Calculations on orthorhombic Ca2Pt8P [Amm2] with r²SCAN yield a colour CIELAB (L*) of 82, a colour CIELAB (a*) of 0.00, a colour CIELAB (b*) of 4 and a colour CIELAB (C*) of 4. Calculations on cubic TiTaMo2 [Fm-3m] with r²SCAN yield a colour CIELAB (L*) of 76, a colour CIELAB (a*) of 1, a colour CIELAB (b*) of -1 and a colour CIELAB (C*) of 2. With r²SCAN, we obtain for LaMg4Zn2 [P42/mnm] a colour CIELAB (L*) of 88, a colour CIELAB (a*) of -1, a colour CIELAB (b*) of 8 and a colour CIELAB (C*) of 8. With r²SCAN, we obtain for trigonal Zr2Ir12Si7 [P-3] a colour CIELAB (L*) of 78, a colour CIELAB (a*) of -1, a colour CIELAB (b*) of 3 and a colour CIELAB (C*) of 3.